Within r²SCAN, the S–Cl complex (S_{Si}–Cl_{i}) in Si (charge 0, Cs symmetry, atom: the defect's S, with 2 Si as neighbours) is found to have a Si-S-Si angle of 133 degrees.